1. ordered GaTe$_{0.5}$Se$_{0.5}$ [P$\bar{6}$m2], P$\bar{6}$m2-type order, 0% pairs of dissimilar atoms: vdW-DF-cx (remark: doubtful: it includes the strain energy of another functional's geometry) total energy minus that of the P$\bar{6}$m2 configuration in which 33% of pairs are unlike 0.173 meV/atom